First-principles data

| Compound | Case | Functional | Remark | Binding energy to the wall (positive if they attract) [eV] | Size of its energy difference between the two domains [eV] |
|---|---|---|---|---|---|
| V_O at the 180° (010) DW in polar o-phase Hf0.5Zr0.5O2 (Pca2_1) | with the tetragonal pattern reversed and the polar layers in register, which is locally Pbca, cations ordered in planes that alternate along c, charge +1, defect at (0.25, 0.25, 0.25) of the non-polar parent's cell, 4-fold O site, one defect per 53 Å² of wall | HSE06 on r2SCAN+rVV10 geometries | not checked against measurements; uncorrected for its images' field, which can attract the wall | 0.000 | 0.003 |